{"formula": "tetragonal In3P2As(100)", "sg": "I-4m2", "case": "6.4 Å slab", "xc": "HSE03", "calculated lowest direct bandgap [eV]": 1.486}
{"formula": "CsNC", "sg": "Amm2", "case": "(010) surface, 17.2 Å film", "xc": "HSE06", "calculated lowest direct bandgap [eV]": 6.190}